Calculated properties

| Crystal | Case | Functional | Remark | Work of separation (at the weakest cut) [J/m²] |
|---|---|---|---|---|
| Rh2Si-terminated MnP-type RhSi(101) / 7.7 Cl atoms per nm² / Rh2Si-terminated MnP-type RhSi(101) junction | from the lower lead upward, close-packed rows aligned, the leads mutually twinned | RPBE | the same calculation in r2SCAN missed its lab check; an idealized interface; the parted faces rebuild; a small or negative work is unsure | 0.01 |
| bcc-Mo(001)/O/bcc-Mo(001) with an interfacial O areal density of 6.7 nm⁻² | written bottom/top, parallel close-packed rows | PBEsol | the same calculation in r2SCAN missed its lab check; an idealized interface | 4.32 |